AsMgPSn (Cc, monoclinic), at 600 K / r2SCAN+rVV10 / cubic forces at classical thermal displacements percent of harmonic 25 / four phonon percent of heat carrying phonons scattering 16 / tunnelling percent of conductivity 2